First-principles data

crystal & symmetry & system & theory & remark & result \\
\hline
Ge2 Ir1 La1 Mg1 & I4̄m2 & uniaxial [001] strain of +2.4% & PET-MAD-S 1.6 (machine-learned potential) & - & atomic volume 20 Å³/atom \\
Mg4LaIn3 & P4/mmm & - & DFT (r2SCAN) & - & E_form -0.3 eV/atom \\
O4 Te3 U4 & I4/mmm & [001] axis strained by +4.5%, remaining dimensions unchanged & DFT (r2SCAN) & doubtful & density of states within about 0.4 eV of the Fermi energy 0.917 states/eV per atom; spin polarization near the Fermi level 99.48 % \\
Mn1 Sc6 Se1 Te1 & P6̄2m & - & DFT (r2SCAN) & - & magnetic moment 0.1 Bohr magnetons per atom \\
ordered Cd₂Ge₀.₅Si₀.₅O₄ & P2/m & - & DFT (r2SCAN) & doubtful & directionally averaged hole effective mass (harmonic mean) 2.603 m₀ \\
HfZrN2 & C2/m & -0.5% biaxial strain in the (001) plane & DFT (PBEsol) & - & density of states within about 0.4 eV of the Fermi energy 0.309 states/eV per atom; E_strain 0.990 meV/atom; direction-averaged in-plane stress σ_ip (positive for tension) -2.564 GPa \\
As2 Bi3 Ga3 In2 & Imm2 & -1.5% biaxial strain parallel to (001) & SevenNet-0 (machine-learned potential) & - & E_strain 1.859 meV/atom; direction-averaged in-plane stress σ_ip (positive for tension) -0.627 GPa \\
YCuO3 & Pbcm & - & DFT (PBEsol) & - & strong-absorption onset (α = 10 μm⁻¹) 1.409 eV; reflectance (589 nm) 33.66 %; n(589 nm) 2.520; extinction coefficient k at 589 nm 1.675; n(193 nm) 2.102; extinction coefficient k at 193 nm 0.656 \\
As1 Mo2 N1 & Pmm2 & - & DFT (r2SCAN) & - & density 8.842 g/cm^3; average nearest-neighbor distance ⟨d_NN⟩ 2.327 Å; lattice parameter a 2.993 Å; length of lattice vector b 3.060 Å; unit-cell edge length c 17.27 Å; average N-site bond length (6 nearest neighbors) 2.243 Å \\
Ca1 Rb2 Sn1 Te4 & I4̄2m & - & DFT (PBEsol) & - & arithmetic mean of the Voigt and Reuss shear moduli 7.62 GPa; Young's modulus (Voigt–Reuss–Hill average) 19.85 GPa; elastic tensor component C11 29.63 GPa; elastic tensor component C12 6.83 GPa; elastic tensor component C13 9.40 GPa \\
Ba2ZrGeO6 & P4/mmm & P4/mmm order with 33% unlike pairs & hybrid DFT (HSE06) & - & calculated energy gap 3.5 eV \\
Ba1 In2 Te4 & I422 & - & hybrid DFT (HSE06) & - & calculated energy gap 1.6 eV \\